Computed values

Cu2NbS6Ta (space group Pmc21, orthorhombic) by GGA-PBE → theoretical band gap 0.3 eV